CrRbSe4Sn in Pm | r2SCAN+rVV10 | stiffness matrix element C46: -2.1 GPa
HgSc(CO3)2 in P-1 | DFT-r2SCAN | stiffness matrix element C24: -7.9 GPa | stiffness matrix element C25: 0.9 GPa | stiffness matrix element C26: 31.5 GPa | stiffness matrix element C34: -2.7 GPa | stiffness matrix element C35: -5.1 GPa | stiffness matrix element C36: 3.5 GPa